formula & space group & case & theory & remark & result \\
\hline
α-quartz SiO2 & P3_221 & C_{Si}–Mg_{Si}, lowest-energy configuration for each charge state & DD-r²SCAN & depends on the cell's size; not checked against measurements & Ω_rel at q = 0 -4.0 Å^3; strain derivative of the formation energy in charge state 0 under tensile biaxial strain in the (001) plane -94 meV/%; dE_f/dε for uniaxial stress ∥ [100] (ε > 0 in tension, q = 0, min. over orientations) -48 meV/%; strain derivative of the defect formation energy for uniaxial stress along [100] (tensile strain positive), charge state 0, maximum over defect orientations -25 meV/% \\
NbSi2 (niobium silicide) & P6_222 & Be impurity, Δμi ≤ 0 and vacancy E_f ≥ 0 as the only bounds on the rich limits, no limits from other compounds & PBEsol on r²SCAN geometries & not checked against measurements & equilibrium interstitial diffusion activation energy Q in the Nb-rich limit, measured from its lowest-energy site 3.07 eV; equilibrium interstitial diffusion activation energy Q in the Si-rich limit, measured from its lowest-energy site 2.08 eV \\
gaseous NHCl & - & name: chlorohydridonitrogen & G0W0@ωB97X-D3(BJ)//ωB97X-D3(BJ) & not checked against measurements & binding energy of occupied level 7 counted down from the HOMO, degenerate levels counted once 14.9 eV; binding energy of occupied level 8 counted down from the HOMO, degenerate levels counted once 16.8 eV; binding energy of occupied level 9 counted down from the HOMO, degenerate levels counted once 17.2 eV; binding energy of occupied level 10 counted down from the HOMO, degenerate levels counted once 23.2 eV; binding energy of occupied level 11 counted down from the HOMO, degenerate levels counted once 24.1 eV; binding energy of occupied level 12 counted down from the HOMO, degenerate levels counted once 29.2 eV \\
In-site Sn near the a-HfO2/a-In3GaZn2O8 interface & - & interface 2, depth 1.8 Å into a-In3GaZn2O8, 6 oxygen neighbors & hybrid DFT (HSE06) & one site in one model; shallow levels aren't counted & stable charge q between the valence and conduction band edges of a-In3GaZn2O8 1 e \\
gas-phase reaction Ti(SiMe3)(OMe)3 → Ti(OMe)3 + SiMe3 & - & - & a collision-limit estimate on CCSD(T)//PBE0-D3(BJ) & not checked against measurements & log10 of an upper bound on the high-pressure rate constant in s⁻¹ at 200 °C -3.1; log10 of an upper bound on the high-pressure rate constant in s⁻¹ at 300 °C 0.9; log10 of an upper bound on the high-pressure rate constant in s⁻¹ at 400 °C 3.8 \\
H in place of one Ni atom in the top plane of the Ni-terminated δ-Ni2Si(100) surface & - & axes b < a < c, H sits at the side of the vacancy, whose formation is included & RPBE on rescaled rev-vdW-DF2 geometries & the same calculation in rev-vdW-DF2 missed its lab check on pure metals; the clean slab may be magnetic & substitutional formation energy of H on the Ni site relative to ½ H2(g) and ferromagnetic bulk Ni 0.46 eV \\
fluorinated bixbyite Y2O3(111), with 3.1 bridging F per nm², after adsorbing 0.5 HF per nm² & - & 1.94 nm² cell & r²SCAN+rVV10 & - & E_VBM − E_vac for the upper half of the slab -5.83 eV; LUMO energy of the top half of the slab with respect to the vacuum level -1.59 eV \\
diamond-cubic Ge & - & Hg_{Ge} center, q=0, S=1, approx. C3v, expt. lattice & hybrid DFT (HSE06) & the ground state is unsure; probably depends on the cell's size; sensitive to the k-mesh & summed spin population Σρ(Ge) 1.80 electrons; summed spin population Σρ(Hg) 0.20 electrons \\